Simulation summary

* tetragonal InAg3Ga4S8 (indium silver gallium sulfide) (P4/m, no. 83): DFT-HSE06 (remark: doubtful: it includes the strain energy of another functional's geometry) ΔH_mix relative to InGaS2 (I4/mcm) and AgGaS2 (I4/mcm) 26.5 meV per atom